- A15 triniobium aluminide (space group #223): PBEsol (remark: the lattice has imaginary phonons at 295 K in one or more functionals) a-axis lattice constant 5.144 Å [experimental value: a = 5.187 Å (Cr3Si type)]
- B19 MoRh (space group Pmma): r2SCAN (remark: the lattice has imaginary phonons at 295 K in one or more functionals) a-axis lattice constant 4.4046 Å, b lattice parameter 2.7348 Å, c lattice constant 4.809 Å